DFT results

GaGe2SbSe5 (space group P3m1) by rev-vdW-DF2 → ρ_calc 5.739 g/cm³, mean nearest-neighbour (NN) spacing 2.735 angstrom, unit cell dimension a 3.937 angstrom, lattice parameter c 15.77 angstrom, avg. NN distance at the Ga site (6 neighbors) 2.714 angstrom
In2Al2N3P (space group Pmm2) by DFT (LDA) → ρ_calc 5.092 g/cm³, mean nearest-neighbour (NN) spacing 2.032 angstrom, unit cell dimension a 3.392 angstrom, b-axis length 3.506 angstrom, lattice parameter c 9.778 angstrom, avg. NN distance at the In site (4 neighbors) 2.227 angstrom
BeSe (space group P4_2/mnm) by DFT-PBE → ρ_calc 4.016 g/cm³, mean nearest-neighbour (NN) spacing 2.222 angstrom, unit cell dimension a 6.293 angstrom, lattice parameter c 3.675 angstrom, minimum pair distance r_min around Be sites 2.222 angstrom; vs measured: BeSe (sphalerite, F-43m): density = 4.315 g/cm³
BaPbTiSnO6 (space group F-43m), +2.4% uniaxial strain along [001] by DFT-PBE → ρ_calc 7.372 g/cm³, mean nearest-neighbour (NN) spacing 2.173 angstrom, shortest O nearest-neighbour distance 1.970 angstrom, distance from oxygen to the furthest atom in its first coordination sphere 2.131 angstrom, average Poisson strain -0.645 %
CdGa2As2 (space group Cmmm) by r²SCAN+D3(BJ) → ρ_calc 6.583 g/cm³, mean nearest-neighbour (NN) spacing 2.626 angstrom, unit cell dimension a 3.822 angstrom, b-axis length 19.67 angstrom, lattice parameter c 2.695 angstrom, avg. NN distance at the As site (8 neighbors) 2.951 angstrom
TaWAl (space group P-6m2) by DFT-PBEsol → ρ_calc 13.11 g/cm³, mean nearest-neighbour (NN) spacing 2.673 angstrom, unit cell dimension a 4.607 angstrom, lattice parameter c 2.700 angstrom, avg. NN distance at the Ta site (11 neighbors) 2.844 angstrom
Co2PtPd3Ni6 (space group Pmm2) by DFT-PBE → ρ_calc 10.87 g/cm³, mean nearest-neighbour (NN) spacing 2.546 angstrom, unit cell dimension a 3.663 angstrom, b-axis length 3.700 angstrom, lattice parameter c 11.10 angstrom, avg. NN distance at the Co site (12 neighbors) 2.583 angstrom
BGaAlSb3 (space group P3m1) by DFT-PBEsol → ρ_calc 5.190 g/cm³, mean nearest-neighbour (NN) spacing 2.466 angstrom, unit cell dimension a 4.125 angstrom, lattice parameter c 10.26 angstrom, avg. NN distance at the B site (4 neighbors) 2.426 angstrom
V4AlC3 MAX phase (space group P6_3/mmc) by DFT-PBE → ρ_calc 5.232 g/cm³, mean nearest-neighbour (NN) spacing 2.127 angstrom, unit cell dimension a 2.927 angstrom, lattice parameter c 22.82 angstrom, avg. NN distance at the Al site (12 neighbors) 2.841 angstrom; vs measured: density = 5.16 g/cm³ (theoretical density from lattice parameters), a = 2.93, c = 22.74 Å
Ir2Au2Ga3Sn3 (space group Pm) by DFT (LDA) → ρ_calc 11.79 g/cm³, mean nearest-neighbour (NN) spacing 2.539 angstrom, unit cell dimension a 5.895 angstrom, b-axis length 3.974 angstrom, lattice parameter c 8.197 angstrom, interaxial angle β in the conventional cell 99.82 °
NiPd (space group R-3m) by DFT-PBEsol → ρ_calc 10.76 g/cm³, mean nearest-neighbour (NN) spacing 2.590 angstrom, unit cell dimension a 2.655 angstrom, lattice parameter c 12.53 angstrom, avg. NN distance at the Pd site (12 neighbors) 2.622 angstrom
TlAl2 (space group P-3m1) by DFT-PBE → ρ_calc 6.492 g/cm³, mean nearest-neighbour (NN) spacing 2.959 angstrom, unit cell dimension a 3.144 angstrom, lattice parameter c 7.718 angstrom, avg. NN distance at the Tl site (12 neighbors) 3.220 angstrom
ordered Sc0.5Ga0.5N (space group Imma) by DFT-PBEsol → ρ_calc 5.722 g/cm³, mean nearest-neighbour (NN) spacing 2.146 angstrom, unit cell dimension a 6.209 angstrom, b-axis length 8.675 angstrom, lattice parameter c 6.150 angstrom
AgAuSc2O4 (space group P-6m2) by DFT-PBEsol → ρ_calc 7.037 g/cm³, mean nearest-neighbour (NN) spacing 2.056 angstrom, unit cell dimension a 3.203 angstrom, lattice parameter c 12.18 angstrom, avg. NN distance at the Sc site (6 neighbors) 2.105 angstrom
K2WTlF6 (space group Fm-3m) by DFT-PBEsol → ρ_calc 4.863 g/cm³, mean nearest-neighbour (NN) spacing 2.328 angstrom, unit cell dimension a 9.255 angstrom, avg. NN distance at the K site (12 neighbors) 3.286 angstrom
YGaN2 (space group P3m1) by DFT-PBEsol → ρ_calc 5.303 g/cm³, mean nearest-neighbour (NN) spacing 2.019 angstrom, unit cell dimension a 3.518 angstrom, lattice parameter c 5.452 angstrom, avg. NN distance at the Y site (4 neighbors) 2.194 angstrom